RPBE on r2SCAN geometries gives interstitial Pt ($\mathrm{Pt_{i}}$) diffusion in WC (tungsten carbide) (P$\bar{6}$m2) (remark: not checked against measurements) an E$_m$ in the (001) plane of 1.70 eV, an E$_m$ (3D), upper bound of 3.74 eV, a highest saddle-point energy along the Pt diffusion path relative to bulk Pt of 13.18 eV, a true interstitial energy above the ground-state configuration on a host lattice site of 0.26 eV and an E$_m$ for the direct interstitial mechanism, solute never residing on a host site of 3.85 eV.
RPBE on r2SCAN geometries gives interstitial Mg ($\mathrm{Mg_{i}}$) diffusion in Al1 C1 Ti2 (P6$_3$/mmc) (remark: not checked against measurements) an E$_m$ in the (001) plane of 0.22 eV, an E$_m$ (3D), upper bound of 7.22 eV and a highest saddle-point energy along the Mg diffusion path relative to bulk Mg of 2.10 eV.
RPBE on r2SCAN geometries gives interstitial Pt ($\mathrm{Pt_{i}}$) diffusion in TiSi (titanium monosilicide) (Pnma) (axes b < c < a) (remark: not checked against measurements) a migration energy along [010] of 1.70 eV, a migration barrier in all three dimensions of 1.87 eV, a highest saddle-point energy along the Pt diffusion path relative to bulk Pt of 4.38 eV, a true interstitial energy above the ground-state configuration on a host lattice site of 0.08 eV and an E$_m$ for the direct interstitial mechanism, solute never residing on a host site of 1.62 eV.
PBEsol on r2SCAN geometries predicts that Be diffusion by exchange with a vacancy in Ta$_2$C (tantalum hemicarbide) (P$\bar{3}$m1) (on Ta's site, paired with a vacancy of Ta) (remark: not checked against measurements; activation energies built on it missed their lab check) has an E$_m$ in the (001) plane of 3.38 eV, an E$_m$ (3D), upper bound of 5.10 eV and a highest saddle-point energy for solute jumps, relative to the most stable solute–vacancy pair of 1.54 eV.
DFT-r2SCAN predicts that interstitial Al ($\mathrm{Al_{i}}$) diffusion in hexagonal germanium dioxide (path: the lowest for long-range travel along one line, charge +3) (remark: not checked against measurements) has an E$_m$ of 0.44 eV.
RPBE on r2SCAN geometries gives Mn diffusion by exchange with a vacancy in Zr (zirconium) (P6$_3$/mmc) (on Zr's site, paired with a vacancy of Zr) (remark: not checked against measurements) an E$_m$ in the (001) plane of 0.85 eV, an E$_m$ (3D), upper bound of 0.91 eV, a highest saddle-point energy for solute jumps, relative to the most stable solute–vacancy pair of 0.85 eV and a vacancy–solute binding energy, positive for attraction of -0.01 eV.
PBEsol on r2SCAN geometries predicts that Cd migration by the vacancy mechanism in Al3Sc (Pm-3m) (on Al's site, paired with a vacancy of Al) (remark: not checked against measurements; activation energies built on it missed their lab check) has a migration barrier in all three dimensions of 1.00 eV and a highest saddle-point energy for solute jumps, relative to the most stable solute–vacancy pair of 0.84 eV.
DFT-r2SCAN gives diffusion of the W vacancy along the (103)[010] symmetric tilt grain boundary in C11b WSi2 (remark: not checked against measurements) a migration barrier along [010] of 4.52 eV, a migration barrier along [$\bar{3}$01] of 7.24 eV, a lowest-direction migration energy relative to bulk of -1.88 eV and a migration barrier in the easiest direction minus the bulk's, plus the segregation energy of -2.79 eV.
optB86b-vdW on r2SCAN geometries gives interstitial Sn ($\mathrm{Sn_{i}}$) diffusion in HfC (hafnium carbide) (Fm$\bar{3}$m) (remark: not checked against measurements) a migration barrier in all three dimensions of 3.70 eV, a highest saddle-point energy along the Sn diffusion path relative to bulk Sn of 13.56 eV, a true interstitial energy above the ground-state configuration on a host lattice site of 2.18 eV and an E$_m$ for the direct interstitial mechanism, solute never residing on a host site of 1.51 eV.
optB86b-vdW on r2SCAN geometries predicts that Sb migration by the interstitial mechanism in TaN (P-6m2) (remark: not checked against measurements) has an E$_m$ in the (001) plane of 4.72 eV, an E$_m$ (3D), upper bound of 6.06 eV, a highest saddle-point energy along the Sb diffusion path relative to bulk Sb of 18.98 eV, a true interstitial energy above the ground-state configuration on a host lattice site of 2.95 eV and an E$_m$ for the direct interstitial mechanism, solute never residing on a host site of 2.31 eV.
rev-vdW-DF2 predicts that diffusion of the interstitial C along the coincidence interface of Al3Sc(111) with two sheets of graphene (matched at 3:16 surface cells, rotated by 30°, graphene strained by 1.8% and 1.8%) (remark: the same calculation in r2SCAN missed its lab check; an idealized interface) has a migration barrier along [10$\bar{1}$] of 1.45 eV, a migration barrier along [$\bar{1}$2$\bar{1}$] of 1.45 eV, a lowest-direction migration energy relative to bulk of -0.32 eV and a migration barrier in the easiest direction minus the bulk's, plus the segregation energy of -0.92 eV.
DFT-PBEsol gives diffusion of the pair of substitutional Al and a vacancy on Ni sites in bulk MnP-type NiSi (remark: not checked against measurements; a path might leave an antisite behind) a migration energy barrier of 2.17 eV.
DFT-r2SCAN predicts that Zr diffusion by exchange with a vacancy in Al1 Mo3 (Pm$\bar{3}$n) (on Mo's site, paired with a vacancy of Mo) (remark: not checked against measurements; an upper bound; activation energies built on it missed their lab check) has a migration barrier in all three dimensions of 4.06 eV and a highest saddle-point energy for solute jumps, relative to the most stable solute–vacancy pair of 3.32 eV.
DFT-PBEsol gives diffusion of the interstitial F along the Σ11 (113)[1-10] symmetric tilt grain boundary in fluorite NiSi2 (remark: not checked against measurements; some host atoms leave their sites in the lowest form) a migration barrier along [1$\bar{1}$0] of 1.65 eV, a migration barrier along [33$\bar{2}$] of 2.05 eV, a lowest-direction migration energy relative to bulk of 0.49 eV and a migration barrier in the easiest direction minus the bulk's, plus the segregation energy of -1.56 eV.
DFT-PBEsol predicts that diffusion of the pair of substitutional Cl and a vacancy on Al sites along the Σ5 (310)[001] symmetric tilt grain boundary in CsCl-type NiAl (remark: not checked against measurements; a lower path may exist) has a migration barrier along [001] of 1.40 eV.
DFT-r2SCAN gives interstitial Ga ($\mathrm{Ga_{i}}$) diffusion in RuSi (ruthenium monosilicide) (Pm$\bar{3}$m) (remark: not checked against measurements; sensitive to the numerical settings) a migration barrier in all three dimensions of 1.38 eV, a highest saddle-point energy along the Ga diffusion path relative to bulk Ga of 8.09 eV and an E$_m$ for the direct interstitial mechanism, solute never residing on a host site of 1.27 eV.
PBEsol on r2SCAN geometries gives Mg migration by the vacancy mechanism in Ru2Al3 (I4/mmm) (on Al's site, paired with a vacancy of Al) (remark: not checked against measurements; an upper bound; activation energies built on it missed their lab check) an E$_m$ in the (001) plane of 1.04 eV, an E$_m$ (3D), upper bound of 3.61 eV and a highest saddle-point energy for solute jumps, relative to the most stable solute–vacancy pair of 0.51 eV.
RPBE on r2SCAN geometries predicts that interstitial Os ($\mathrm{Os_{i}}$) diffusion in V$_2$N (divanadium nitride) (P$\bar{3}$1m) (remark: not checked against measurements) has an E$_m$ in the (001) plane of 2.25 eV, a migration barrier in all three dimensions of 2.93 eV and a highest saddle-point energy along the Os diffusion path relative to bulk Os of 7.45 eV.
RPBE predicts that substitutional Ru–V_Al pair diffusion along the Σ3 (112)[1$\bar{1}$0] symmetric tilt grain boundary in CsCl-type IrAl (remark: not checked against measurements; the defect's lowest form includes an antisite, and might come apart; a path might leave an antisite behind; not relaxed in its magnetic state; may depend on the cell's width) has a migration barrier along [11$\bar{1}$] of 3.21 eV, a lowest-direction migration energy relative to bulk of -1.06 eV and a migration barrier in the easiest direction minus the bulk's, plus the segregation energy of -1.56 eV.
DFT-PBEsol gives diffusion of the interstitial N in bulk RuAl (remark: the same calculation in r2SCAN missed its lab check) a migration energy barrier of 1.80 eV.
DFT-HSE06 predicts that interstitial Be ($\mathrm{Be_{i}}$) diffusion in cubic calcium fluoride (path: the lowest for long-range travel, charge +2) (remark: not checked against measurements) has an E$_m$ of 0.91 eV.
DFT-PBEsol predicts that the Ni vacancy on Al-terminated D513 Ni2Al3(10-11) (ideal cut, lowest-energy termination) (remark: the same calculation in r2SCAN missed its lab check on pure metals' adatoms; a lower path may exist) has an E$_m$ (⊥ [010]) of 1.94 eV and a diffusion activation energy normal to [010], including the defect formation energy, for the stoichiometric crystal at 300 °C of 2.29 eV.
PBEsol on r2SCAN geometries predicts that Bi migration by the vacancy mechanism in CoSi2 (Fm-3m) (on Si's site, paired with a vacancy of Si) (remark: not checked against measurements; activation energies built on it missed their lab check) has a migration barrier in all three dimensions of 1.89 eV and a highest saddle-point energy for solute jumps, relative to the most stable solute–vacancy pair of 1.89 eV.
RPBE predicts that diffusion of the pair of substitutional Mg and a vacancy on Cu sites in bulk θ-CuAl2 (remark: not checked against measurements; the defect's lowest form includes an antisite, and might come apart; a path might leave an antisite behind) has a migration energy barrier of 0.94 eV.
PBEsol on r2SCAN geometries gives In diffusion by exchange with a vacancy in Al1 Sc1 (Pm$\bar{3}$m) (starting from In on Sc's site and a vacancy of Sc, whose lowest pair has In moved to Al's site) (remark: not checked against measurements; the whole cell distorts, so it may depend on the cell's size; an upper bound; activation energies built on it missed their lab check) a migration barrier in all three dimensions of 1.72 eV and a highest saddle-point energy for solute jumps, relative to the most stable solute–vacancy pair of 1.22 eV.
DFT-PBEsol predicts that diffusion of the pair of substitutional P and a vacancy on Si sites along the (103)[010] symmetric tilt grain boundary in C11b MoSi2 (remark: not checked against measurements) has a migration barrier along [010] of 1.70 eV, a migration barrier along [$\bar{3}$01] of 2.12 eV, a lowest-direction migration energy relative to bulk of 0.88 eV and a migration barrier in the easiest direction minus the bulk's, plus the segregation energy of -0.51 eV.
DFT-r2SCAN predicts that diffusion of Ag-site Mn via Ag vacancies in fcc silver (path: the lowest for long-range travel) has an E$_m$ of 0.63 eV.
DFT-r2SCAN predicts that interstitial Cd ($\mathrm{Cd_{i}}$) diffusion in Ti$_5$Si$_3$ (pentatitanium trisilicide) (P6$_3$/mcm) (remark: not checked against measurements; a structure wasn't relaxed in its final electronic state) has a migration energy along [001] of 1.20 eV, an E$_m$ (3D), upper bound of 4.22 eV, a highest saddle-point energy along the Cd diffusion path relative to bulk Cd of 3.72 eV, a true interstitial energy above the ground-state configuration on a host lattice site of 0.50 eV and an E$_m$ for the direct interstitial mechanism, solute never residing on a host site of 0.71 eV.
DFT-r2SCAN gives interstitial Os ($\mathrm{Os_{i}}$) diffusion in ZrSi$_2$ (zirconium disilicide) (Cmcm) (axes c < a < b) (remark: not checked against measurements) a migration energy along [100] of 3.91 eV, an upper limit of the migration energy within the (010) plane of 3.96 eV, an E$_m$ (3D), upper bound of 6.27 eV and a highest saddle-point energy along the Os diffusion path relative to bulk Os of 3.46 eV.
DFT-r2SCAN gives diffusion of Be-site Li via Be vacancies in wurtzite beryllium oxide (path: the lowest for long-range travel within one plane, charge -3) (remark: the pair may not be bound; not checked against measurements) an E$_m$ of 1.70 eV.
DFT-PBEsol predicts that interstitial Ti ($\mathrm{Ti_{i}}$) diffusion in cubic boron arsenide (path: the lowest for long-range travel, charge +1) (remark: a change of spin could lower the barrier; not checked against measurements) has an E$_m$ of 3.40 eV, a pressure derivative of the migration barrier, dE_m/dP of 6.3 Å^3, a dE_m/dε for in-plane biaxial strain, (001) plane (ε > 0 in tension, min. over orientations) of -88 meV/%, a dE_m/dε for in-plane biaxial strain, (001) plane (ε > 0 in tension, max. over orientations) of -70 meV/%, a minimum strain derivative of the migration barrier over orientations, uniaxial stress along [110] (tensile strain positive) of -118 meV/% and an upper limit over orientations of the slope of hopping barrier versus tensile strain, uniaxial loading along [110] of 49 meV/%.
RPBE on r2SCAN geometries gives interstitial Ta ($\mathrm{Ta_{i}}$) diffusion in RhSi (rhodium silicide) (Pnma) (axes b < a < c) (remark: not checked against measurements) a migration energy along [010] of 1.12 eV, a migration barrier in all three dimensions of 1.47 eV, a highest saddle-point energy along the Ta diffusion path relative to bulk Ta of 4.65 eV, a true interstitial energy above the ground-state configuration on a host lattice site of 0.53 eV and an E$_m$ for the direct interstitial mechanism, solute never residing on a host site of 0.59 eV.